{"formula": "MnTi3S8", "sg": "R-3m, #166", "xc": "r²SCAN+rVV10", "layer thickness between outermost nuclei [Å]": 2.82, "layer strain when freed [%]": 0.0, "layer spacing in the crystal [Å]": 5.91, "shortest contact between layers [Å]": 3.65}